First-principles data

At the PET-OMat-S (machine-learned potential) level, tetragonal NbV3Cr2Co2 (I4mm, #107) shows an average volume per atom of 13 Å^3/atom.

According to PET-MAD-S 1.6 (machine-learned potential), tetragonal Ra2TeF2 (I4/mmm, #139) has an average volume per atom of 31 Å^3/atom.

According to r2SCAN, orthorhombic La3ScO6 (Amm2, #38) has an average volume per atom of 16 Å^3/atom.

According to PET-OMat-S (machine-learned potential), hexagonal MnFe6Ga (P-6m2, #187) has an average volume per atom of 11 Å^3/atom.

According to r2SCAN, orthorhombic ZnCdHg8S4Se6 (C222, #21) has an average volume per atom of 27 Å^3/atom.

At the r2SCAN level, monoclinic Ta2Mn2NbNi (C2/m, #12) shows an average volume per atom of 14 Å^3/atom.

At the r2SCAN level, trigonal Tl6AsPO8 (P3, #143) shows an average volume per atom of 21 Å^3/atom.

According to r2SCAN, tetragonal Y2O2Se (I4/mmm, #139) has an average volume per atom of 18 Å^3/atom.

At the SevenNet-l3i5 (machine-learned potential) level, monoclinic Ca2Rh2Fe2AsP3 (C2, #5) shows an average volume per atom of 16 Å^3/atom.

At the MACE-MPA-0 (machine-learned potential) level, monoclinic Fe2Pt2Pd5 (C2/m, #12) shows an average volume per atom of 15 Å^3/atom.

At the HSE06 level, La3ScN2O3 (Cm) shows an average volume per atom of 18 Å^3/atom.

According to r2SCAN+rVV10, orthorhombic Ti2Co3NiAl10 (Amm2, #38) has an average volume per atom of 13 Å^3/atom.